DFT results

We ran r2SCAN on the (111) facet of Ni14ZnSi (space group I4/mmm, no. 139) and found that its γ_surf is 1.98 J/m². We ran r2SCAN on RhSi2O(PO4)3 (space group P321) and found that its density is 3.05 g/cm^3, its E_hull (compound itself excluded from the hull) is 6 meV atom⁻¹ and its cohesion energy is 5.60 eV/atom. We ran HSE06 on CuInSiS4 (space group I-4, no. 82) and found that its net magnetization is 0.00 μ_B/atom. We ran r2SCAN on Hf2ZrSb (space group I-4, no. 82) and found that its mean atomic volume is 22.6 Å3/atom. We ran PBE0 on CuZr3(P2O7)4 (space group P1, no. 1) (remark: the magnetic order is undecided) and found that its net magnetization is 0.07 μ_B/atom. We ran r²SCAN+rVV10 on perovskite CaZrS3 and found that its net magnetization is 0.00 μ_B/atom. When a Co interstitial (Co_i) in Ba2SiTe4 (space group P2_1/m, no. 11) is calculated with the study of a defect (r²SCAN+rVV10, against HSE06's band edges), the defect formation energy (DFE) with EF at the center of the band gap, under defect-favoring growth conditions is 1.86 eV and the midgap interstitial formation energy E_form relative to the elemental phase is 1.19 eV. We ran PBEsol on the (112) facet of Y2Cu2Zn (space group Immm, no. 71) and found that its γ_surf is 1.24 J/m². We ran r2SCAN on the (12-1) facet of Bi15AlO24 (space group P1, no. 1) and found that its γ_surf is 0.24 J/m². When Cr3Si (space group Pm-3n) (no spin) is calculated with r2SCAN, the formation energy from the elements is -0.15 eV/atom. As measured, Cr3Si (Pm-3n) has a formation enthalpy of -30 kcal/mol (298 K). We ran r²SCAN+rVV10 on Ge2Se3 (space group P2_1/c, no. 14) and found that its calculated VBM–CBM gap is 0.74 eV. In the lab, Ge2Se3 (amorphous) shows an optical gap of 1.8 eV. When Ta2WRe (space group Fm-3m, no. 225) is calculated with r2SCAN, the formation energy from the elements is -0.32 eV/atom. When the (11-23) facet of Pr2Rh3Ge (space group R-3m, no. 166) is calculated with r2SCAN, the γ_surf is 1.34 J/m². When RhAsO4 (space group I41md) is calculated with r2SCAN, the formation energy from the elements is -1.11 eV/atom. When TiCu3Al (space group R-3m, no. 166) is calculated with r2SCAN, the density is 6.68 g/cm^3, the E_hull (compound itself excluded from the hull) is 111 meV atom⁻¹, the cohesion energy is 4.15 eV/atom and the density of states at the Fermi energy is 0.48 per eV per atom. When Ac2SnTe (space group R-3m, no. 166) (no spin) is calculated with r²SCAN+rVV10, the mean atomic volume is 39.3 Å3/atom. We ran r2SCAN on CaMg4Pd2 (space group P4_2/mnm, no. 136) and found that its shear elastic modulus is 21 GPa and its Young's modulus (Y) is 57 GPa. When the (011) facet of HfTi2N4 (space group Cmcm, no. 63) is calculated with PBEsol, the γ_surf is 1.95 J/m². We ran r2SCAN on Ta13Cr3 (space group Amm2, no. 38) and found that its highest magnetic moment on any atom is 2.58 μ_B, its magnetization is 0.00 T and its spin polarization ratio at the Fermi energy (absolute value) is 0.00 %. When CsLuZnS3 (space group Cmcm) is calculated with r2SCAN, the mean atomic volume is 26.5 Å3/atom. We ran r²SCAN (on a learned potential's structures, which DFT didn't relax again where its forces were small, with any size correction from that potential's own relaxations) on TbB3O6 (space group Pbcn) and found that its migration energy Em of Cu_i along the easiest route is 0.314 eV. When the (110) facet of Ni2ZnSb (space group Fm-3m, no. 225) is calculated with r2SCAN, the r2SCAN molecular adsorption energy of NH3 is -0.71 eV. When AgSb7Te16F48 (space group P1) is calculated with r²SCAN+rVV10, the mean atomic volume is 17.8 Å3/atom. When Cu3Mn3Te8 (space group R-3m, no. 166) is calculated with r2SCAN, the lowest formation energy of an AB + BA antisite defect pair is 0.11 eV.